DFT results

ZnSiAs2 (P-42c); r²SCAN+rVV10; volume: 21.2 Å³/atom
ScCuCdP2 (P3m1); r2SCAN; density: 5.06 g/cm³; cohesive energy: 3.87 eV/atom; states at Fermi level: 0.07 per eV per atom
AlAsCl₈ (F-43m); r²SCAN+D4; net magnetic moment: 0.00 μB/atom
TiTaH₃ (Cmme); r2SCAN; density: 9.04 g/cm³; energy above competing phases: 86 meV/atom; cohesive energy: 4.25 eV/atom; states at Fermi level: 0.23 per eV per atom